r2SCAN meta-GGA predicts that neutral v_{Sn} in Cu5Sn2S7 (C2, #5) (Sn-rich) (remark: ends as Cu on Sn's site beside a vacancy of Cu) has a change in total magnetization of 0.0 μB.
r2SCAN meta-GGA gives neutral v_{Ca} in LiCa3OsO6 (R-3c, #167) (Ca-rich) (remark: ends as Li on Ca's site beside a vacancy of Li) a change in total magnetization of 0.1 μB.
r2SCAN+rVV10 predicts that neutral v_{Si} in stannite Cu2CdSiTe4 (Si-rich) (remark: ends as Cu on Si's site, 4.2 Å from a vacancy of Cu) has a change in total magnetization of 0.0 μB.
r2SCAN meta-GGA gives neutral Va_{Zr} in Zr2V2C3 (C2/m, #12) (Zr-rich) (remark: ends as V on Zr's site, 4.4 Å from a vacancy of V) a change in total magnetization of 0.0 μB.
r2SCAN+rVV10 gives a neutral In vacancy in In4As3P (P-43m) (In-rich) (remark: ends as As on In's site beside a vacancy of As) a change in total magnetization of 0.9 μB.
r2SCAN meta-GGA gives neutral v_{Ir} in PdIrTeO6 (P-31c, #163) (Ir-rich) (remark: ends as Pd on Ir's site beside a vacancy of Pd) a change in total magnetization of -3 μB.
r2SCAN+rVV10 predicts that a neutral Hg vacancy in Ag2HgSiSe4 (I-42m) (Hg-rich) (remark: ends as Ag on Hg's site beside a vacancy of Ag) has a change in total magnetization of 0.0 μB.
r2SCAN+rVV10 gives neutral v_{Mg} in Ag2MgSiTe4 (I-42m, #121) (Mg-rich) (remark: ends as Ag on Mg's site, 4.4 Å from a vacancy of Ag) a change in total magnetization of 0.0 μB.
r2SCAN meta-GGA gives neutral v_{Ti} in NiTi3S6 (R-3, #148) (site 3b at 0 0 0.5, Ti-rich) (remark: ends as Ni on Ti's site, 4.4 Å from a vacancy of Ni) a change in total magnetization of -0.9 μB.
r2SCAN meta-GGA gives neutral v_{Ge} in TaFeGe (Pnma, #62) (Ge-rich) (remark: ends as Fe on Ge's site, 4.3 Å from a vacancy of Fe) a change in total magnetization of 5 μB.
r2SCAN meta-GGA gives neutral v_{Ge} in Cu2Sb-type manganese aluminum germanide (Ge-rich) (remark: ends as Al on Ge's site beside a vacancy of Al) a change in total magnetization of -1.5 μB.
r2SCAN meta-GGA predicts that neutral v_{Sr} in Sr4CaMn2O6S2 (P-4m2, #115) (site 2g at 0 0.5 0.2, Sr-rich) (remark: ends as Ca on Sr's site beside a vacancy of Ca) has a change in total magnetization of -2 μB.